C40 VSi₂, (112̄0)-oriented single crystal, current direction [0001], completely diffuse boundary scattering at the surfaces
functional: r²SCAN + a Boltzmann size-effect model
remark: not checked against measurements; its bulk resistivity comes from a calculation that missed its lab check
line resistivity at 295 K (5 nm CD, aspect ratio 1): 50.9 μΩ-cm
line resistivity at 295 K (10 nm CD, aspect ratio 1): 41.5 μΩ-cm
line resistivity at 295 K (20 nm CD, aspect ratio 1): 37.3 μΩ-cm

polar orthorhombic (Pca21) ZrO2 with Gd on 12.5% of the cation sites and compensating vacancies on 3.12% of the O sites, (111) film at 0% biaxial strain, one quasi-random Zr28Gd4O62 cell
functional: r²SCAN+rVV10
remark: not checked against measurements; a more distorted form of the stress-free polar phase is lower
orientationally averaged static dielectric constant, clamped cell: 26.8
through-thickness static dielectric constant at fixed strain: 25.3
direction-averaged optical permittivity: 4.88
εa at fixed strain (static, long axis): 20.9
static dielectric tensor component ε22 at constant strain: 26.4
εcc(0) at fixed strain, c being the polar axis: 33.2

the aqueous cleavage of the Sb-O bond of Sb(OH)2-OSb(OH)2 (a cluster model of the native oxide of a III-V compound of Sb) by HCl, 3 further explicit waters, etchant at 1 mol/L, its parts already together, associative path
functional: ωB97M-V/SMD//B3LYP-D4
remark: this method missed its lab check; in ωB97M-V/SMD it lies below a neighboring minimum, so is no barrier from that side
free energy of TS1 (Sb–Cl formation with H transfer) relative to the isolated reactants at 25 °C: 7.1 kJ/mol

SiH₂OH* → SiH₂* + OH* on Mo(111)
functional: harmonic transition-state theory on RPBE//rev-vdW-DF2
decadic logarithm of the forward rate coefficient in s⁻¹ at 200 °C: 8.7
decadic logarithm of the forward rate coefficient in s⁻¹ at 300 °C: 9.6
decadic logarithm of the forward rate coefficient in s⁻¹ at 400 °C: 10.2
log10(k_rev/s⁻¹) at 300 °C, per site at unit coverages: 7.7

wet-etch step in which HBr in water breaks the Ge-O bond of the GeO₂ cluster model Ge(OH)₃-OGe(OH)₃, with 3 extra water molecules treated explicitly, 1 mol L⁻¹ preassembled etchant, via an associative pathway
functional: PBE0-D3(BJ)/SMD//B3LYP-D4
remark: this method missed its lab check; in ωB97M-V/SMD it lies below a neighboring minimum, so is no barrier from that side
Gibbs free energy change from the isolated reactants to the second transition state (hydrogen transfer) at 25 °C: 18.8 kJ/mol

single H atom inserted into amorphous Ir₄₅Ta₅₅, in one cell, at the highest saddle of the easiest endless path, with nearby atoms Ir 1.68, Ta 1.88, Ta 1.91 Å away, without zero-point energy
functional: RPBE on rescaled r²SCAN geometries
remark: the same calculation in r2SCAN missed its lab check on diffusion barriers; for H in metallic glasses such barriers are mostly above the measured ones; a learned potential made the glass
activation energy of permeability (per atom, from H₂ gas): 0.62 eV
activation energy for diffusion: 0.99 eV

otherwise H-saturated Si(001)(2×1), reaction Ge2H6(g) → GeH3* + GeH3* (dissociative adsorption; GeH3 goes to the Ga atom and GeH3 to the Si atom) at the two atoms of one dimer (bare Si and bare Ga), 2.36 nm² supercell
functional: transition-state theory on HSE06-D3(BJ)//r²SCAN+rVV10 with a ωB97M-V cluster correction
remark: r2SCAN+rVV10 missed its lab check on barriers
log10 of the rate in s⁻¹ per unoccupied site for gas-phase reactant at 1 Torr crossing the barrier at 400 °C: 0.2
log10 of the rate in s⁻¹ per unoccupied site for gas-phase reactant at 1 Torr crossing the barrier at 600 °C: 0.7
log10 of the rate in s⁻¹ per unoccupied site for gas-phase reactant at 1 Torr crossing the barrier at 800 °C: 1.1
log10 of the rate in s⁻¹ per unoccupied site for gas-phase reactant at 1 Torr crossing the barrier at 1000 °C: 1.3
log10[k(400 °C)/s⁻¹], starting from the adsorbed state: 6.9
log10[k(600 °C)/s⁻¹], starting from the adsorbed state: 8.3

amorphous SiO2 with 2.1 OSiMe3 and 2.1 OH per nm², band of the antisymmetric Si-O stretch of O bonded to two Si (the highest in wavenumber of 3 such; one mode per cell), 1.5 nm² cell
functional: r²SCAN+rVV10
remark: not checked against measurements; one small patch, and a learned potential made the glass
IR intensity per cell from the dynamic dipole normal to the surface: 320 km/mol